Calculated properties

Within r²SCAN, an ordered alloy with Sn on 1 of 16 Ru sites in Ru (P63/mmc) (neutral Ru15Sn cell of symmetry P-6m2, in tension along [0001], other stresses relaxed) (remark: run without spin, though a magnetic state lies lower at the highest stress) is found to have a dilatation at 1% applied strain in tension of 0.5 %, a dilatation at 2.5% applied strain in tension of 1.3 %, a dilatation at 5% applied strain in tension of 2.7 %, a dilatation at 7.5% applied strain in tension of 4.3 %, a dilatation at 8.8% applied strain in tension of 5.0 % and a dilatation at 10% applied strain in tension of 5.7 %.